Computed values

amorphous SiO2 with 4.1 OH per nm², tricarbonyl(trimethylenemethane)ruthenium adsorbed on a full inhibitor layer of (dimethylamino)dimethyl(octyl)silane (bound by SiMe2(nOct)(NMe2) + H* → SiC10H23* + C2H7N; 2.8 per nm²), less one molecule per cell,, 1.45 nm² cell
functional: transition-state theory on rev-vdW-DF2//r2SCAN+rVV10
remark: not checked against measurements; one patch of a glass that a learned potential made; the reference layer relaxed to a lower form; the slab has a lower form; with estimated vibrations
Arrhenius activation energy of molecular desorption (250 °C): 0.51 eV
log10 of the rate constant of molecular desorption in s⁻¹ (150 °C): 11.4
log10 of the rate constant of molecular desorption in s⁻¹ (250 °C): 12.6